a collision-limit estimate on r2SCAN-D4//PBE0-D3(BJ) predicts that the gas-phase reaction W(iPr)F5 → WF5 + iPr (remark: not checked against measurements) has a log10(k∞,max/s⁻¹) at 200 °C of -0.6, a log10(k∞,max/s⁻¹) at 300 °C of 3.1 and a log10(k∞,max/s⁻¹) at 400 °C of 5.6.

a collision-limit estimate on ωB97M(2)//PBE0-D3(BJ) gives the gas-phase reaction Si(NMe2)2(OiPr)2 → Si(NMe2)(OiPr)2 + NMe2 (remark: not checked against measurements) a log10(k∞,max/s⁻¹) at 200 °C of -27.1, a log10(k∞,max/s⁻¹) at 300 °C of -18.8 and a log10(k∞,max/s⁻¹) at 400 °C of -12.9.

a collision-limit estimate on ωB97M-V//PBE0-D3(BJ) gives the gas-phase reaction YCp2Et → YCp2 + Et (remark: not checked against measurements) a log10(k∞,max/s⁻¹) at 200 °C of -11.9, a log10(k∞,max/s⁻¹) at 300 °C of -6.4 and a log10(k∞,max/s⁻¹) at 400 °C of -2.6.

a collision-limit estimate on PBE0-D3(BJ) gives the gas-phase reaction V(iPr)Cl3 → VCl3 + iPr (remark: not checked against measurements) a log10(k∞,max/s⁻¹) at 200 °C of 2.7, a log10(k∞,max/s⁻¹) at 300 °C of 5.6 and a log10(k∞,max/s⁻¹) at 400 °C of 7.6.

a collision-limit estimate on CCSD(T)//PBE0-D3(BJ) gives the gas-phase reaction BiH2Me → BiH2 + Me (remark: not checked against measurements) a log10(k∞,max/s⁻¹) at 200 °C of -5.0, a log10(k∞,max/s⁻¹) at 300 °C of -1.1 and a log10(k∞,max/s⁻¹) at 400 °C of 1.7.

a collision-limit estimate on r2SCAN-D4//PBE0-D3(BJ) gives the gas-phase reaction SiMe3(OEt) → SiMe3 + OEt (remark: not checked against measurements) a log10(k∞,max/s⁻¹) at 200 °C of -30.6, a log10(k∞,max/s⁻¹) at 300 °C of -21.8 and a log10(k∞,max/s⁻¹) at 400 °C of -15.6.

a collision-limit estimate on ωB97M-V//PBE0-D3(BJ) gives the gas-phase reaction SbBr3 → SbBr2 + Br (remark: not checked against measurements) a log10(k∞,max/s⁻¹) at 200 °C of -11.2, a log10(k∞,max/s⁻¹) at 300 °C of -6.2 and a log10(k∞,max/s⁻¹) at 400 °C of -2.8.

a collision-limit estimate on ωB97M(2)//PBE0-D3(BJ) gives the gas-phase reaction Mo(PhEt)(CO)3 → Mo(PhEt)(CO)2 + CO (PhEt: ethylbenzene) (remark: not checked against measurements) a log10(k∞,max/s⁻¹) at 200 °C of -5.8, a log10(k∞,max/s⁻¹) at 300 °C of -1.6 and a log10(k∞,max/s⁻¹) at 400 °C of 1.3.

a collision-limit estimate on ωB97M(2)//PBE0-D3(BJ) gives the gas-phase reaction GaEt3(PMe3) → GaEt3 + PMe3 (remark: not checked against measurements) a log10(k∞,max/s⁻¹) at 200 °C of 10.1, a log10(k∞,max/s⁻¹) at 300 °C of 11.6 and a log10(k∞,max/s⁻¹) at 400 °C of 12.6.

a collision-limit estimate on PBE0-D3(BJ) gives the gas-phase reaction YI2 → YI + I (remark: not checked against measurements) a log10(k∞,max/s⁻¹) at 200 °C of -24.6, a log10(k∞,max/s⁻¹) at 300 °C of -17.7 and a log10(k∞,max/s⁻¹) at 400 °C of -12.9.

a collision-limit estimate on r2SCAN-D4//PBE0-D3(BJ) predicts that the gas-phase reaction Hf(NCO)4 → Hf(NCO)3 + NCO (remark: not checked against measurements) has a log10(k∞,max/s⁻¹) at 200 °C of -37.6, a log10(k∞,max/s⁻¹) at 300 °C of -27.7 and a log10(k∞,max/s⁻¹) at 400 °C of -20.7.

a collision-limit estimate on PBE0-D3(BJ) predicts that the gas-phase reaction Mn(CO)5 → Mn(CO)4 + CO (remark: not checked against measurements; a ground state's spin is unsure) has a log10(k∞,max/s⁻¹) at 200 °C of -1.5, a log10(k∞,max/s⁻¹) at 300 °C of 1.9 and a log10(k∞,max/s⁻¹) at 400 °C of 4.3.

a collision-limit estimate on ωB97M-V//PBE0-D3(BJ) predicts that the gas-phase reaction SnH2Et2 → SnH2Et + Et (remark: not checked against measurements) has a log10(k∞,max/s⁻¹) at 200 °C of -9.7, a log10(k∞,max/s⁻¹) at 300 °C of -4.5 and a log10(k∞,max/s⁻¹) at 400 °C of -0.8.

a collision-limit estimate on ωB97M-V//PBE0-D3(BJ) gives the gas-phase reaction PtI2 → PtI + I (remark: not checked against measurements; spin-orbit coupling is treated only roughly; the program warned about an electronic state) a log10(k∞,max/s⁻¹) at 200 °C of -5.9, a log10(k∞,max/s⁻¹) at 300 °C of -1.9 and a log10(k∞,max/s⁻¹) at 400 °C of 1.0.

a collision-limit estimate on PBE0-D3(BJ) predicts that the gas-phase reaction SeH(vinyl) → SeH + vinyl (remark: not checked against measurements) has a log10(k∞,max/s⁻¹) at 200 °C of -15.8, a log10(k∞,max/s⁻¹) at 300 °C of -10.0 and a log10(k∞,max/s⁻¹) at 400 °C of -5.8.

a collision-limit estimate on ωB97M(2)//PBE0-D3(BJ) predicts that the gas-phase reaction ScI2 → ScI + I (remark: not checked against measurements; a ground state's spin is unsure) has a log10(k∞,max/s⁻¹) at 200 °C of -25.4, a log10(k∞,max/s⁻¹) at 300 °C of -18.4 and a log10(k∞,max/s⁻¹) at 400 °C of -13.4.

a collision-limit estimate on ωB97M-V//PBE0-D3(BJ) gives the gas-phase reaction InF3(thf) → InF3 + THF (thf: tetrahydrofuran) (remark: not checked against measurements) a log10(k∞,max/s⁻¹) at 200 °C of 3.7, a log10(k∞,max/s⁻¹) at 300 °C of 6.1 and a log10(k∞,max/s⁻¹) at 400 °C of 7.8.

a collision-limit estimate on CCSD(T)//PBE0-D3(BJ) gives the gas-phase reaction [Li(OMe)]2 → 2 Li(OMe) (remark: not checked against measurements) a log10(k∞,max/s⁻¹) at 200 °C of -9.9, a log10(k∞,max/s⁻¹) at 300 °C of -5.3 and a log10(k∞,max/s⁻¹) at 400 °C of -2.0.

a collision-limit estimate on CCSD(T)//PBE0-D3(BJ) gives the gas-phase reaction ZnH(hmds) → ZnH + hmds (hmds: bis(trimethylsilyl)amido) (remark: not checked against measurements) a log10(k∞,max/s⁻¹) at 200 °C of -27.8, a log10(k∞,max/s⁻¹) at 300 °C of -19.6 and a log10(k∞,max/s⁻¹) at 400 °C of -13.9.

a collision-limit estimate on ωB97M-V//PBE0-D3(BJ) predicts that the gas-phase reaction [BiF3]2 → 2 BiF3 (remark: not checked against measurements) has a log10(k∞,max/s⁻¹) at 200 °C of 8.6, a log10(k∞,max/s⁻¹) at 300 °C of 10.2 and a log10(k∞,max/s⁻¹) at 400 °C of 11.3.

a collision-limit estimate on ωB97M(2)//PBE0-D3(BJ) predicts that the gas-phase reaction [Ca(Me-amd)2]2 → 2 Ca(Me-amd)2 (Me-amd: N,N'-dimethylacetamidinato) (remark: not checked against measurements) has a log10(k∞,max/s⁻¹) at 200 °C of -0.7, a log10(k∞,max/s⁻¹) at 300 °C of 2.8 and a log10(k∞,max/s⁻¹) at 400 °C of 5.3.

a collision-limit estimate on ωB97M(2)//PBE0-D3(BJ) predicts that the gas-phase reaction Si(NHMe)(NMe2)3 → Si(NMe2)3 + NHMe (remark: not checked against measurements) has a log10(k∞,max/s⁻¹) at 200 °C of -28.5, a log10(k∞,max/s⁻¹) at 300 °C of -20.0 and a log10(k∞,max/s⁻¹) at 400 °C of -14.1.

a collision-limit estimate on CCSD(T)//PBE0-D3(BJ) predicts that the gas-phase reaction GeMe3(Me-amd) → GeMe2(Me-amd) + Me (Me-amd: N,N'-dimethylacetamidinato) (remark: not checked against measurements) has a log10(k∞,max/s⁻¹) at 200 °C of -18.2, a log10(k∞,max/s⁻¹) at 300 °C of -11.7 and a log10(k∞,max/s⁻¹) at 400 °C of -7.2.

a collision-limit estimate on ωB97M(2)//PBE0-D3(BJ) gives the gas-phase reaction InHEt2 → InEt2 + H (remark: not checked against measurements) a log10(k∞,max/s⁻¹) at 200 °C of -16.0, a log10(k∞,max/s⁻¹) at 300 °C of -10.3 and a log10(k∞,max/s⁻¹) at 400 °C of -6.3.

a collision-limit estimate on CCSD(T)//PBE0-D3(BJ) predicts that the gas-phase reaction HfCl(NMe2)3 → Hf(NMe2)3 + Cl (remark: not checked against measurements) has a log10(k∞,max/s⁻¹) at 200 °C of -42.8, a log10(k∞,max/s⁻¹) at 300 °C of -32.3 and a log10(k∞,max/s⁻¹) at 400 °C of -25.0.

a collision-limit estimate on ωB97M-V//PBE0-D3(BJ) predicts that the gas-phase reaction [V(NHMe)4]2 → 2 V(NHMe)4 (remark: not checked against measurements; spin-contaminated; a ground state's spin is unsure; at the collision or kT/h limit) has a log10(k∞,max/s⁻¹) at 200 °C of 13.0.

a collision-limit estimate on ωB97M-V//PBE0-D3(BJ) predicts that the gas-phase reaction LaCl2(NH2) → LaCl2 + NH2 (remark: not checked against measurements) has a log10(k∞,max/s⁻¹) at 200 °C of -29.4, a log10(k∞,max/s⁻¹) at 300 °C of -21.2 and a log10(k∞,max/s⁻¹) at 400 °C of -15.5.

a collision-limit estimate on PBE0-D3(BJ) predicts that the gas-phase reaction Co(dmp)3 → Co(dmp)2 + dmp (dmp: 3-dimethylaminopropyl) (remark: not checked against measurements; a ground state's spin is unsure) has a log10(k∞,max/s⁻¹) at 200 °C of 11.1 and a log10(k∞,max/s⁻¹) at 300 °C of 13.1.

a collision-limit estimate on r2SCAN-D4//PBE0-D3(BJ) gives the gas-phase reaction CoCp(chd) → Co(chd) + Cp (chd: 1,3-cyclohexadiene) (remark: not checked against measurements; a ground state's spin is unsure) a log10(k∞,max/s⁻¹) at 200 °C of -27.5, a log10(k∞,max/s⁻¹) at 300 °C of -19.1 and a log10(k∞,max/s⁻¹) at 400 °C of -13.1.

a collision-limit estimate on ωB97M(2)//PBE0-D3(BJ) predicts that the gas-phase reaction IrBr4 → IrBr3 + Br (remark: not checked against measurements; a ground state's spin is unsure) has a log10(k∞,max/s⁻¹) at 200 °C of -4.2, a log10(k∞,max/s⁻¹) at 300 °C of -0.5 and a log10(k∞,max/s⁻¹) at 400 °C of 2.0.

a collision-limit estimate on CCSD(T)//PBE0-D3(BJ) gives the gas-phase reaction MoO2(OEt)2 → MoO2(OEt) + OEt (remark: not checked against measurements) a log10(k∞,max/s⁻¹) at 200 °C of -24.5, a log10(k∞,max/s⁻¹) at 300 °C of -16.6 and a log10(k∞,max/s⁻¹) at 400 °C of -11.1.

a collision-limit estimate on r2SCAN-D4//PBE0-D3(BJ) gives the gas-phase reaction ZrCl3(OSiH3) → ZrCl2(OSiH3) + Cl (remark: not checked against measurements) a log10(k∞,max/s⁻¹) at 200 °C of -35.8, a log10(k∞,max/s⁻¹) at 300 °C of -26.4 and a log10(k∞,max/s⁻¹) at 400 °C of -19.8.